Simulation summary

When the neutral Ti vacancy (V_Ti) (site 1 of 2) in Ti3Sr2BaO9 (P-3m1) (30-atom supercell) is calculated with DFT-LDA, the total spin moment per cell is 3.914 μB and the highest spin magnetic moment among all atomic sites is 0.363 μB.

When Zn substituting for Al (site 1 of 2) in Al2B3N5 (Cm) (1 in 6) is calculated with HSE06 hybrid DFT (remark: doubtful), the total spin moment per cell is 0.000 μB and the highest spin magnetic moment among all atomic sites is 0.001 μB.

When an O dopant on a N site (O_N) (site 1 of 8) in GeSi5N8 (Pm) (1 out of 16) is calculated with DFT (PBE), the total spin moment per cell is 0.999 μB and the highest spin magnetic moment among all atomic sites is 0.328 μB.

We ran HSE03 on a neutral In vacancy (site 1 of 2) in Y3ScIn4Al4N12 (P3m1) (24-atom cell) (remark: doubtful) and found that its total spin moment per cell is 3 μB.

We ran r2SCAN+rVV10 on Ge substituting for Al in In2AlGaSSe3 (P3m1) (1 in 4) (remark: doubtful: the moment doesn't fit the electron count, so bands are partly filled on this k-mesh) and found that its total spin moment per cell is 0.556 μB and its highest spin magnetic moment among all atomic sites is 0.103 μB.

We ran r2SCAN meta-GGA on the neutral Mg vacancy (V_Mg) in magnesium ditantalate (Pmn21) (36-atom supercell) and found that its total spin moment per cell is 2 μB and its highest spin magnetic moment among all atomic sites is 0.313 μB.

When a neutral N self-interstitial (N_i) in indium mononitride (36-atom supercell) is calculated with DFT (PBE) (remark: doubtful: the moment doesn't fit the electron count, so bands are partly filled on this k-mesh), the total spin moment per cell is 1.549 μB and the highest spin magnetic moment among all atomic sites is 0.444 μB.

We ran DFT (PBE) on a Ge dopant on a N site (Ge_N) (site 1 of 2) in β-trisilicon tetranitride (P63/m) (1 out of 16) (remark: doubtful) and found that its total spin moment per cell is 0.346 μB and its highest spin magnetic moment among all atomic sites is 0.086 μB.

When a Mo dopant on a Nb site (Mo_Nb) in Nb2SrBa3O9 (P-3m1) (1 out of 4) is calculated with DFT (PBEsol) (remark: doubtful: the moment doesn't fit the electron count, so bands are partly filled on this k-mesh), the total spin moment per cell is 0.500 μB and the highest spin magnetic moment among all atomic sites is 0.395 μB.

We ran DFT (PBE) on a Hf dopant on a Ta site (Hf_Ta) in chromium(III) tantalate (Cmmm) (1 out of 4) and found that its total spin moment per cell is 11 μB and its highest spin magnetic moment among all atomic sites is 2.643 μB.

When a neutral Nb vacancy in Li2TaNbO6 (R3) (40-atom cell) is calculated with r2SCAN meta-GGA, the total spin moment per cell is 5 μB and the highest spin magnetic moment among all atomic sites is 0.909 μB.

When a N dopant on an O site (N_O) (next to 1 Al and 2 Ga) in AlGaO3 (P21) (doped with 8.33% nitrogen) is calculated with DFT (PBEsol), the total spin moment per cell is 1 μB and the highest spin magnetic moment among all atomic sites is 0.535 μB.

We ran DFT (PBEsol) on a neutral Sn vacancy in CdZnSnO4 (Pmma) (28-atom cell) (remark: doubtful: the moment doesn't fit the electron count, so bands are partly filled on this k-mesh) and found that its total spin moment per cell is 3.751 μB and its highest spin magnetic moment among all atomic sites is 0.672 μB.

When a Te dopant on an I site (Te_I) (site 2 of 2) in beta-bismuth(I) iodide (1 out of 12) is calculated with HSE06 hybrid DFT (remark: doubtful), the total spin moment per cell is 1 μB.

When the neutral P vacancy (V_P) in cristobalite-like boron orthophosphate (48-atom supercell) is calculated with DFT (PBE), the total spin moment per cell is 5 μB and the highest spin magnetic moment among all atomic sites is 0.771 μB.

When a Sr dopant on a Ba site (Sr_Ba) in RuZrBa2O6 (P4/mmm) (1 out of 8) is calculated with HSEsol, the total spin moment per cell is 8.208 μB and the highest spin magnetic moment among all atomic sites is 1.175 μB.